Relaxed structures from a DFT study of interstitial O near the interface of amorphous Al2O3 on monolayer MoS2

They can include metastable forms and reference structures, such as a clean host or a free molecule. Learned potentials proposed many of the starting structures, and made any amorphous part.

A periodic cell (Al60H8Mo16O95S32, charge -2), relaxed in r2SCAN+rVV10:
211
Lattice="12.6898 0 0 0 10.9897 0 0 0 19.6064" pbc="T T T"
S 3.525 1.547 1.475
S 6.697 1.547 1.481
S 9.864 1.545 1.492
S 1.92 4.282 1.496
S 5.106 4.291 1.478
S 8.277 4.293 1.484
S 11.455 4.291 1.482
S 0.344 7.039 1.459
S 3.53 7.034 1.467
S 6.695 7.039 1.487
S 9.855 7.05 1.486
S 1.946 9.785 1.479
S 5.113 9.783 1.481
S 8.278 9.787 1.49
S 11.417 9.789 1.501
S 0.322 1.567 1.551
Mo 1.94 0.633 3.035
Mo 5.109 0.63 3.036
Mo 8.275 0.63 3.047
Mo 3.52 3.377 3.042
Mo 6.691 3.377 3.044
Mo 9.867 3.383 3.044
Mo 1.936 6.129 3.023
Mo 5.107 6.118 3.04
Mo 8.277 6.122 3.044
Mo 11.451 6.129 3.029
Mo 0.335 8.869 3.02
Mo 3.531 8.861 3.033
Mo 6.695 8.871 3.047
Mo 11.44 0.624 3.062
Mo 0.342 3.397 3.077
Mo 9.857 8.875 3.061
S 0.352 1.547 4.617
S 3.528 1.54 4.587
S 6.687 1.545 4.603
S 9.859 1.552 4.609
S 1.943 4.319 4.604
S 5.104 4.288 4.604
S 8.277 4.29 4.606
S 11.44 4.322 4.598
S 0.352 7.044 4.583
S 3.518 7.033 4.593
S 6.69 7.037 4.605
S 9.869 7.037 4.601
S 1.925 9.767 4.553
S 5.103 9.789 4.599
S 8.271 9.792 4.616
S 11.458 9.779 4.611
H 1.946 10.629 6.542
H 8.446 6.98 6.825
H 3.339 2.417 7.226
O 2.365 2.704 7.249
H 9.379 2.56 7.337
O 11.375 3.693 7.416
O 2.366 10.95 7.353
O 4.825 2.106 7.732
O 11.699 6.7 7.703
O 10.594 9.235 7.695
O 12.43 0.734 7.848
O 8.59 6.952 7.781
O 0.81 8.992 7.824
O 9.625 1.878 7.972
O 6.707 4.63 8.043
Al 1.47 1.376 8.133
O 3.9 4.839 8.076
O 1.127 5.44 8.053
Al 12.048 5.042 8.218
Al 12.053 9.975 8.232
Al 11.508 2.236 8.347
Al 0.827 7.244 8.291
Al 10.297 7.648 8.274
O 2.804 7.656 8.289
Al 5.302 3.672 8.407
Al 2.211 4.092 8.438
Al 2.597 9.461 8.437
O 4.638 9.983 8.383
O 5.679 7.202 8.55
Al 5.252 0.698 8.69
Al 7.18 6.144 8.665
Al 4.016 6.467 8.738
O 0.606 2.834 9.013
O 6.912 1.211 9.143
Al 5.604 8.806 9.324
Al 8.624 1.578 9.42
O 2.454 1.216 9.589
O 11.654 5.024 9.959
O 10.155 7.301 9.969
O 0.291 7.426 9.974
O 12.083 9.999 10.009
O 11.046 2.13 10.109
O 2.628 3.821 10.131
O 9.456 0.21 10.151
O 5.283 3.43 10.193
O 6.969 9.462 10.159
O 2.224 9.781 10.168
O 7.623 6.278 10.378
O 4.926 0.609 10.485
O 3.805 6.191 10.489
Al 1.574 2.429 10.609
O 8.096 2.721 10.685
Al 11.334 0.403 10.844
O 4.737 8.624 10.839
Al 3.164 0.262 10.923
Al 6.279 1.999 10.883
Al 11.671 3.576 10.931
Al 11.621 6.646 10.942
Al 0.67 8.938 10.885
Al 8.306 10.226 11.026
Al 4.012 4.474 11.104
O 0.337 0.978 11.332
Al 8.959 7.255 11.38
Al 3.533 7.588 11.589
Al 5.669 10.043 11.709
O 0.505 3.355 11.821
O 9.201 8.955 11.788
Al 6.863 5.701 11.863
O 7.106 0.267 11.957
O 1.884 7.994 11.974
O 2.676 1.748 12.09
Al 8.877 3.258 12.163
O 10.516 3.856 12.202
O 5.348 5.007 12.303
O 10.263 6.457 12.257
O 12.097 8.427 12.264
O 12.618 5.859 12.38
O 3.944 10.405 12.369
O 10.726 10.894 12.476
O 5.937 2.353 12.637
O 2.924 4.403 12.622
O 7.732 4.42 12.78
O 7.746 6.896 12.817
Al 0.761 1.609 12.924
Al 1.017 4.519 13.149
Al 10.58 9.171 13.052
O 8.854 1.865 13.208
Al 0.747 7.389 13.246
O 6.208 9.116 13.15
O 4.08 7.166 13.279
Al 11.023 5.282 13.359
Al 7.123 1.307 13.636
Al 3.236 2.744 13.583
O 1.453 0.096 13.717
Al 10.338 1.071 13.722
Al 6.122 3.875 13.734
Al 3.184 10.855 13.826
O 11.924 1.776 13.888
Al 3.448 5.625 13.99
O 1.511 2.888 14.12
O 1.669 5.937 14.1
Al 4.93 8.456 14.129
Al 8.137 5.849 14.21
O 12.221 4.365 14.417
O 9.29 8.868 14.352
O 4.375 3.899 14.485
O 9.652 4.903 14.492
O 3.782 1.316 14.608
O 1.044 8.559 14.553
Al 7.499 9.214 14.703
O 11.659 6.816 14.836
O 11.567 9.711 14.832
O 6.915 10.963 14.8
O 6.908 2.662 14.858
O 6.579 5.311 14.868
O 3.688 9.543 14.914
Al 0.445 10.456 14.987
O 9.737 0.432 15.199
Al 12.566 2.696 15.346
O 6.037 8.242 15.454
O 3.663 5.855 15.806
Al 12.567 5.451 15.906
O 8.477 6.632 15.862
Al 12.542 8.191 15.851
Al 9.975 9.733 15.944
O 0.427 1.06 16.042
Al 10.203 6.898 16.041
Al 9.851 4.222 16.151
O 10.76 2.72 16.25
Al 4.378 4.303 16.267
Al 4.053 1.371 16.374
Al 2.815 9.434 16.449
O 8.193 9.642 16.448
Al 7.032 0.018 16.646
Al 6.981 2.748 16.632
O 0.605 3.921 16.562
O 1.045 9.681 16.636
Al 9.806 1.31 16.693
Al 7.065 5.521 16.654
O 0.851 6.815 16.68
O 3.349 2.945 16.78
O 10.935 5.445 16.805
O 10.898 8.322 16.767
O 5.704 1.314 16.895
O 8.276 4.118 16.884
O 3.014 0.116 17.128
O 5.863 4.093 17.085
Al 2.576 6.512 17.07
Al 5.526 8.067 17.129
O 8.122 1.431 17.177
O 3.577 8.062 17.269
Al 1.216 0.462 17.499
O 10.476 10.909 17.517
Al 1.95 3.632 17.621
O 6.274 6.671 17.713
O 5.864 9.78 17.659
O 2.608 5.145 18.142
H 11.285 10.849 18.054
H 5.221 10.257 18.194
O 1.498 2.093 18.431
H 0.156 9.887 18.804
O 0.235 10.845 18.839
H 0.919 2.071 19.209

A periodic cell (Al60H8Mo16O95S32, charge -2), relaxed in r2SCAN+rVV10:
211
Lattice="12.6898 0 0 0 10.9897 0 0 0 19.6064" pbc="T T T"
S 3.657 1.521 1.495
S 6.83 1.52 1.504
S 9.998 1.52 1.513
S 2.06 4.26 1.517
S 5.241 4.263 1.498
S 8.414 4.266 1.505
S 11.592 4.264 1.501
S 0.482 7.013 1.475
S 3.667 7.007 1.484
S 6.83 7.013 1.506
S 9.99 7.024 1.501
S 2.082 9.759 1.496
S 5.248 9.759 1.501
S 8.412 9.764 1.508
S 11.553 9.765 1.516
S 0.456 1.539 1.576
Mo 2.073 6.104 3.042
Mo 11.587 6.105 3.043
Mo 0.471 8.842 3.035
Mo 2.075 0.606 3.056
Mo 5.241 0.604 3.058
Mo 8.41 0.604 3.069
Mo 11.574 0.598 3.082
Mo 0.48 3.372 3.096
Mo 3.655 3.35 3.064
Mo 6.826 3.351 3.064
Mo 10.004 3.358 3.065
Mo 5.242 6.091 3.058
Mo 8.414 6.097 3.061
Mo 3.667 8.833 3.051
Mo 6.831 8.847 3.065
Mo 9.992 8.849 3.077
S 0.485 1.52 4.636
S 3.658 1.514 4.611
S 6.821 1.52 4.625
S 9.995 1.527 4.63
S 2.08 4.295 4.624
S 5.239 4.263 4.624
S 8.414 4.265 4.626
S 11.579 4.3 4.612
S 0.486 7.019 4.6
S 3.655 7.007 4.612
S 6.825 7.011 4.62
S 10.005 7.012 4.616
S 2.061 9.736 4.568
S 5.239 9.762 4.619
S 8.408 9.765 4.636
S 11.593 9.751 4.626
H 1.901 10.626 6.529
H 8.376 6.877 6.764
H 3.266 2.366 7.263
H 9.217 2.513 7.319
O 2.286 2.666 7.258
O 11.288 3.639 7.381
O 2.285 10.928 7.364
O 10.521 9.196 7.62
O 11.64 6.664 7.688
O 8.534 6.859 7.718
O 12.343 0.702 7.815
O 4.701 2.055 7.79
O 0.729 8.954 7.803
O 9.485 1.839 7.955
O 1.054 5.399 8.014
Al 1.378 1.348 8.141
O 6.623 4.569 8.057
O 3.831 4.81 8.083
Al 11.981 4.991 8.163
O 2.718 7.616 8.245
Al 10.209 7.613 8.204
Al 11.97 9.935 8.178
Al 11.382 2.173 8.291
Al 0.767 7.207 8.264
Al 5.214 3.624 8.443
Al 2.148 4.07 8.419
Al 2.538 9.423 8.416
O 4.521 9.928 8.437
O 5.594 7.154 8.53
Al 7.103 6.108 8.626
Al 3.941 6.449 8.72
Al 5.074 0.647 8.775
O 0.524 2.809 9.026
O 6.75 1.144 9.199
Al 5.625 8.777 9.303
Al 8.485 1.508 9.404
O 2.371 1.17 9.598
O 7.199 9.253 9.726
O 11.585 4.958 9.908
O 10.12 7.277 9.905
O 0.28 7.368 9.985
O 11.971 9.954 9.962
O 10.978 2.054 10.05
O 2.555 3.834 10.119
O 2.112 9.713 10.136
O 9.357 0.182 10.155
O 5.174 3.371 10.226
O 7.592 6.214 10.326
O 3.71 6.24 10.484
O 4.757 0.522 10.607
Al 1.545 2.432 10.595
O 8.001 2.672 10.659
Al 11.24 0.364 10.807
Al 11.641 3.483 10.842
Al 0.553 8.922 10.839
Al 6.193 1.936 10.909
Al 11.556 6.562 10.851
O 4.84 8.631 10.881
Al 8.155 10.12 10.886
Al 2.975 0.204 10.996
Al 3.923 4.5 11.12
O 0.265 0.897 11.331
Al 8.905 7.218 11.29
Al 3.526 7.648 11.584
O 9.119 8.922 11.73
O 6.952 0.154 11.848
O 0.431 3.289 11.804
Al 6.826 5.681 11.817
Al 5.369 10.117 11.914
O 2.582 1.75 12.08
Al 8.791 3.201 12.12
O 10.473 3.71 12.139
O 1.845 8.149 12.103
O 10.204 6.352 12.152
O 11.995 8.416 12.233
O 5.309 5.006 12.259
O 12.577 5.809 12.305
O 3.565 10.177 12.409
O 10.672 10.899 12.466
O 2.81 4.515 12.592
O 5.924 2.331 12.655
O 7.697 4.409 12.743
O 7.709 6.896 12.75
Al 0.794 1.538 12.893
Al 10.458 9.178 12.935
Al 0.994 4.46 13.098
O 8.787 1.82 13.189
Al 10.947 5.137 13.225
O 6.093 9.16 13.235
O 4 7.16 13.285
Al 0.459 7.299 13.282
Al 2.3 9.531 13.551
O 1.323 0.019 13.745
Al 10.296 1.071 13.714
Al 7.063 1.342 13.7
Al 3.227 2.55 13.685
Al 6.069 3.908 13.717
O 11.982 1.594 14.044
Al 3.321 5.623 14.009
O 1.478 2.86 14.1
Al 8.131 5.866 14.15
O 1.5 5.848 14.218
Al 4.903 8.39 14.23
O 12.162 4.342 14.33
O 9.313 8.944 14.341
O 4.308 3.96 14.438
O 9.629 4.888 14.411
O 1.127 8.48 14.413
O 3.876 1.32 14.689
O 11.774 6.966 14.686
O 6.947 0.011 14.845
O 6.57 5.372 14.835
Al 7.497 9.257 14.768
O 6.886 2.727 14.868
O 3.542 9.335 14.889
O 11.65 9.823 14.919
Al 0.185 0.043 15.068
O 9.758 0.499 15.235
Al 12.585 2.852 15.376
O 6.058 8.286 15.527
Al 0.05 5.621 15.718
O 3.638 5.923 15.811
O 8.545 6.691 15.756
Al 12.649 8.447 15.81
Al 10.289 7.002 15.909
Al 10.016 9.8 15.966
Al 9.899 4.332 16.111
O 0.465 1.34 16.238
Al 4.404 4.368 16.221
O 10.791 2.82 16.251
Al 4.112 1.445 16.373
O 0.693 4.095 16.486
Al 2.867 9.571 16.479
O 8.238 9.7 16.479
O 1.089 9.87 16.5
Al 7.007 2.827 16.646
Al 7.098 5.601 16.622
O 11.042 5.559 16.624
O 0.911 7.017 16.636
Al 7.076 0.095 16.695
Al 9.853 1.406 16.716
O 10.944 8.387 16.723
O 3.394 3.044 16.829
O 8.319 4.212 16.854
O 5.764 1.396 16.96
O 5.892 4.19 17.053
Al 2.6 6.643 17.103
O 3.098 0.203 17.231
O 8.174 1.52 17.194
Al 5.555 8.142 17.211
O 3.62 8.177 17.348
O 10.561 0.017 17.519
Al 1.335 0.604 17.578
Al 1.984 3.774 17.619
O 6.356 6.745 17.729
O 5.919 9.861 17.711
H 11.342 10.926 18.09
O 2.575 5.294 18.195
H 5.255 10.359 18.201
O 1.552 2.255 18.494
H 0.298 9.924 18.775
O 0.366 10.879 18.86
H 0.968 2.248 19.266

A periodic cell (Al60H8Mo16O95S32), relaxed in r2SCAN+rVV10:
211
Lattice="12.6898 0 0 0 10.9897 0 0 0 19.6064" pbc="T T T"
S 3.629 1.592 1.52
S 6.801 1.591 1.526
S 9.967 1.591 1.537
S 2.028 4.33 1.548
S 5.21 4.333 1.525
S 8.383 4.336 1.529
S 11.561 4.335 1.527
S 0.452 7.082 1.502
S 3.637 7.074 1.511
S 6.799 7.081 1.532
S 9.958 7.093 1.527
S 2.053 9.826 1.523
S 5.22 9.828 1.521
S 8.382 9.832 1.533
S 11.518 9.831 1.546
S 0.426 1.612 1.605
Mo 2.046 0.676 3.08
Mo 5.213 0.673 3.079
Mo 8.379 0.673 3.091
Mo 11.542 0.668 3.106
Mo 0.448 3.444 3.125
Mo 3.626 3.42 3.089
Mo 6.796 3.42 3.088
Mo 9.972 3.429 3.089
Mo 2.043 6.174 3.07
Mo 5.211 6.16 3.084
Mo 8.383 6.165 3.086
Mo 11.556 6.175 3.069
Mo 0.438 8.911 3.062
Mo 3.639 8.902 3.072
Mo 6.801 8.916 3.088
Mo 9.959 8.917 3.103
S 3.631 1.581 4.631
S 6.791 1.589 4.647
S 5.21 4.331 4.649
S 11.545 4.373 4.638
S 0.455 7.088 4.626
S 3.626 7.079 4.638
S 6.795 7.081 4.645
S 9.973 7.081 4.641
S 2.032 9.805 4.587
S 5.209 9.832 4.639
S 0.454 1.589 4.661
S 9.962 1.597 4.651
S 8.383 4.335 4.651
S 2.05 4.363 4.652
S 8.376 9.835 4.66
S 11.56 9.821 4.651
H 1.985 10.631 6.527
H 8.313 7.006 6.767
H 9.225 2.359 7.246
H 3.26 2.343 7.255
O 2.287 2.639 7.29
O 11.339 3.581 7.368
O 2.314 10.908 7.396
O 11.636 6.616 7.648
O 10.538 9.175 7.648
O 8.505 6.912 7.712
O 12.372 0.666 7.827
O 4.745 2.037 7.759
O 0.757 8.925 7.804
O 9.531 1.778 7.95
O 6.646 4.556 8.011
O 1.063 5.359 8.018
O 3.844 4.779 8.079
Al 11.987 4.952 8.145
Al 1.393 1.313 8.158
Al 0.769 7.165 8.222
Al 10.224 7.577 8.176
Al 11.998 9.902 8.181
Al 11.39 2.12 8.275
O 2.737 7.585 8.258
Al 5.243 3.609 8.392
Al 2.167 4.047 8.434
Al 2.537 9.388 8.416
O 4.553 9.91 8.403
Al 7.112 6.082 8.594
O 5.609 7.141 8.552
Al 5.175 0.622 8.693
Al 3.949 6.41 8.72
O 0.531 2.772 9.086
O 6.836 1.139 9.16
Al 5.508 8.732 9.341
Al 8.557 1.483 9.413
O 2.384 1.13 9.624
O 11.57 4.915 9.892
O 10.085 7.239 9.882
O 0.233 7.321 9.912
O 10.987 1.991 10.047
O 12.037 9.926 9.971
O 2.588 3.786 10.14
O 9.388 0.116 10.153
O 5.236 3.396 10.191
O 6.857 9.412 10.186
O 2.177 9.667 10.178
O 7.571 6.198 10.308
O 4.859 0.538 10.506
O 3.72 6.167 10.482
Al 1.576 2.389 10.601
O 8.05 2.604 10.712
Al 11.303 0.322 10.813
Al 11.688 3.429 10.803
Al 11.529 6.539 10.813
Al 0.6 8.833 10.811
Al 3.104 0.164 10.933
Al 6.208 1.952 10.868
O 4.646 8.58 10.872
Al 8.207 10.168 11.005
Al 3.969 4.466 11.091
Al 8.891 7.149 11.269
O 0.284 0.866 11.396
Al 3.402 7.558 11.584
O 9.087 8.856 11.736
Al 5.604 9.996 11.703
O 0.469 3.251 11.827
Al 6.83 5.628 11.797
O 7.057 0.224 11.98
O 1.723 7.88 12
O 2.646 1.738 12.121
O 10.525 3.616 12.142
O 10.171 6.267 12.127
O 11.909 8.271 12.118
Al 8.84 3.134 12.17
O 5.312 4.981 12.282
O 12.536 5.723 12.288
O 3.88 10.362 12.417
O 10.68 10.822 12.471
O 5.874 2.326 12.628
O 2.846 4.451 12.634
O 7.718 4.358 12.735
O 7.707 6.844 12.738
Al 0.821 1.587 12.903
Al 10.453 9.082 12.866
Al 0.983 4.468 13.093
Al 0.431 7.256 13.147
Al 10.944 5.062 13.181
O 6.164 9.084 13.166
O 8.86 1.787 13.325
O 3.961 7.168 13.295
Al 7.055 1.29 13.621
Al 3.23 2.757 13.608
Al 10.367 0.993 13.73
Al 6.082 3.882 13.703
O 1.508 0.195 13.88
Al 3.208 10.887 13.895
Al 3.333 5.65 14.021
O 12.046 1.536 14.058
O 1.498 2.907 14.136
Al 8.136 5.814 14.123
Al 4.86 8.435 14.136
O 1.498 5.925 14.169
O 12.169 4.316 14.339
O 0.738 8.733 14.255
O 9.651 4.864 14.41
O 9.386 8.929 14.373
O 12.15 9.527 14.447
O 4.334 3.956 14.479
O 3.825 1.358 14.662
O 11.795 6.926 14.684
Al 7.438 9.188 14.669
O 6.856 2.67 14.821
O 6.589 5.325 14.831
O 6.935 10.955 14.795
O 3.621 9.529 14.956
Al 0.283 0.039 15.088
O 10.217 0.261 15.315
Al 12.601 2.835 15.389
O 5.989 8.271 15.458
Al 0.032 5.578 15.69
O 8.545 6.694 15.714
O 3.628 5.915 15.816
Al 10.292 6.972 15.79
Al 12.671 8.329 15.921
Al 9.917 4.3 16.11
Al 9.807 9.702 16.139
O 10.795 2.768 16.235
Al 4.42 4.383 16.25
O 0.43 1.315 16.294
Al 4.086 1.486 16.432
O 0.692 4.09 16.498
Al 2.837 9.575 16.535
O 8.102 9.623 16.456
O 1.044 9.783 16.462
Al 6.997 0.067 16.632
Al 7.036 2.807 16.579
Al 7.106 5.571 16.605
O 11.036 5.565 16.61
O 0.953 6.982 16.595
O 10.971 8.432 16.601
Al 9.926 1.322 16.739
O 3.37 3.058 16.822
O 8.33 4.179 16.824
O 5.746 1.388 16.919
O 8.199 1.442 16.989
O 5.913 4.147 17.045
Al 2.631 6.627 17.127
O 3.011 0.246 17.2
Al 5.542 8.124 17.154
O 3.593 8.17 17.325
Al 1.3 0.699 17.682
Al 1.974 3.8 17.652
O 6.33 6.723 17.666
O 5.849 9.847 17.652
O 10.344 10.899 17.722
O 2.6 5.298 18.214
H 11.177 10.786 18.213
H 5.333 10.266 18.35
O 1.53 2.307 18.543
H 0.355 9.928 18.908
O 0.305 10.884 18.851
H 1.057 2.302 19.397

A periodic cell (Al60H8Mo16O95S32), relaxed in r2SCAN+rVV10:
211
Lattice="12.6898 0 0 0 10.9897 0 0 0 19.6064" pbc="T T T"
S 3.608 1.597 1.526
S 6.774 1.595 1.526
S 9.941 1.593 1.53
S 2.009 4.339 1.546
S 5.187 4.337 1.524
S 8.356 4.34 1.522
S 11.537 4.341 1.516
S 0.432 7.089 1.5
S 3.615 7.079 1.514
S 6.774 7.086 1.527
S 9.935 7.096 1.517
S 2.032 9.832 1.532
S 5.197 9.834 1.525
S 8.356 9.837 1.526
S 11.502 9.837 1.534
S 0.403 1.601 1.592
Mo 2.024 0.683 3.086
Mo 5.189 0.678 3.085
Mo 8.355 0.676 3.086
Mo 11.517 0.67 3.101
Mo 0.424 3.446 3.11
Mo 3.603 3.425 3.091
Mo 6.773 3.425 3.087
Mo 9.949 3.434 3.079
Mo 2.019 6.18 3.071
Mo 5.19 6.164 3.084
Mo 8.36 6.17 3.079
Mo 11.534 6.18 3.061
Mo 0.415 8.915 3.065
Mo 3.618 8.905 3.076
Mo 6.779 8.919 3.086
Mo 9.938 8.922 3.09
S 3.606 1.589 4.639
S 6.771 1.593 4.648
S 9.94 1.603 4.64
S 5.188 4.336 4.649
S 8.363 4.34 4.645
S 2.02 4.364 4.649
S 11.524 4.376 4.626
S 0.429 7.091 4.626
S 3.604 7.081 4.64
S 6.776 7.085 4.643
S 9.952 7.087 4.632
S 2.01 9.811 4.596
S 5.189 9.833 4.643
S 11.533 9.825 4.646
S 0.427 1.597 4.654
S 8.358 9.836 4.653
H 1.93 10.669 6.578
H 8.339 7.032 6.782
H 9.047 2.263 7.136
H 3.21 2.371 7.306
O 2.233 2.678 7.345
O 11.353 3.589 7.362
O 2.272 10.953 7.439
O 10.541 9.188 7.64
O 11.649 6.64 7.69
O 8.517 6.94 7.73
O 12.331 0.695 7.814
O 4.694 2.096 7.756
O 0.753 8.949 7.834
O 9.432 1.748 7.853
O 6.642 4.602 7.983
O 1.071 5.388 8.032
O 3.849 4.842 8.095
Al 1.327 1.359 8.217
Al 11.239 2.087 8.176
Al 11.998 4.96 8.153
Al 10.231 7.601 8.206
Al 11.991 9.919 8.194
Al 0.781 7.192 8.268
O 2.734 7.624 8.279
Al 5.242 3.658 8.388
O 4.533 9.935 8.432
Al 2.193 4.105 8.456
Al 2.529 9.425 8.455
Al 7.116 6.114 8.604
O 5.61 7.177 8.591
Al 5.14 0.666 8.673
Al 3.946 6.465 8.767
O 6.807 1.138 9.084
O 0.494 2.812 9.205
Al 8.517 1.438 9.368
Al 5.517 8.772 9.377
O 2.341 1.137 9.656
O 10.889 1.971 9.938
O 11.598 4.921 9.893
O 10.116 7.279 9.915
O 0.297 7.342 9.98
O 12.024 9.94 9.98
O 9.35 0.056 10.07
O 2.626 3.815 10.145
O 5.258 3.463 10.186
O 6.88 9.404 10.243
O 2.188 9.673 10.236
O 7.598 6.211 10.308
O 4.852 0.629 10.474
O 3.663 6.223 10.527
Al 1.627 2.438 10.642
O 8.019 2.58 10.648
Al 11.779 3.343 10.673
Al 11.22 0.334 10.784
Al 6.184 1.98 10.848
Al 11.56 6.526 10.818
Al 3.143 0.201 10.949
O 4.661 8.59 10.909
Al 0.585 8.883 10.873
Al 3.979 4.514 11.112
Al 8.254 10.152 11.069
Al 8.927 7.152 11.314
O 0.161 0.902 11.415
Al 3.387 7.62 11.649
O 0.492 3.271 11.836
Al 6.836 5.625 11.781
O 9.118 8.844 11.844
Al 5.673 9.956 11.757
O 7.074 0.201 12.006
O 10.558 3.548 12.025
O 2.642 1.743 12.111
Al 8.845 3.13 12.08
O 10.214 6.227 12.117
O 1.725 8.023 12.193
O 11.943 8.3 12.157
O 5.31 5.005 12.292
O 12.572 5.746 12.306
O 3.97 10.407 12.405
O 10.512 10.887 12.403
O 5.87 2.314 12.62
O 2.853 4.453 12.647
O 7.705 4.33 12.68
O 7.734 6.809 12.741
Al 0.77 1.571 12.909
Al 10.522 9.145 12.956
Al 0.998 4.467 13.11
Al 10.944 4.941 13.094
Al 0.425 7.24 13.189
O 6.246 9.028 13.196
O 8.828 1.841 13.257
O 3.987 7.167 13.33
Al 7.084 1.273 13.624
Al 3.22 2.748 13.609
Al 10.324 1.035 13.724
Al 6.084 3.848 13.693
O 1.554 0.129 13.787
Al 3.269 10.869 13.884
Al 3.367 5.635 14.043
O 12.018 1.55 14.082
O 1.493 2.888 14.135
Al 8.132 5.739 14.097
O 11.981 9.775 14.108
O 1.534 5.916 14.211
Al 4.958 8.381 14.17
O 12.187 4.355 14.322
O 9.644 4.78 14.313
O 4.332 3.939 14.483
O 9.534 8.715 14.511
O 3.818 1.356 14.655
O 6.85 2.637 14.832
O 6.577 5.275 14.813
O 12.109 7.243 14.781
Al 7.499 9.159 14.755
O 6.952 10.923 14.813
O 3.79 9.549 14.942
Al 0.415 10.913 15.074
O 9.792 0.39 15.241
Al 12.617 2.814 15.385
O 6.068 8.213 15.502
O 11.707 9.881 15.563
Al 0.09 5.63 15.69
O 8.513 6.589 15.696
O 3.649 5.894 15.843
Al 10.192 7.121 15.76
Al 9.94 4.329 16.032
O 1.284 9.503 16.074
O 0.584 1.272 16.24
O 10.83 2.795 16.242
Al 9.924 9.767 16.199
Al 4.442 4.357 16.259
Al 12.587 8.315 16.264
Al 4.108 1.461 16.411
O 11.044 5.644 16.401
O 0.704 4.094 16.496
Al 2.978 9.52 16.5
O 8.172 9.61 16.479
Al 7.039 2.781 16.592
Al 7.139 5.534 16.591
Al 7.041 0.05 16.655
Al 9.857 1.388 16.687
O 3.381 3.026 16.823
O 8.365 4.142 16.782
O 0.968 6.938 16.778
O 5.747 1.348 16.916
O 10.836 8.273 16.93
O 8.164 1.454 17.127
O 5.932 4.122 17.058
O 3.05 0.2 17.196
Al 2.681 6.613 17.182
Al 5.628 8.083 17.201
O 3.692 8.135 17.347
Al 2.001 3.816 17.635
O 10.44 10.983 17.624
Al 1.407 0.785 17.686
O 6.399 6.671 17.703
O 5.918 9.813 17.688
H 11.288 10.837 18.084
O 2.69 5.261 18.246
H 5.374 10.242 18.358
O 0.369 10.679 18.517
O 1.564 2.345 18.58
H 0.61 10.182 19.302
H 1.029 2.36 19.395
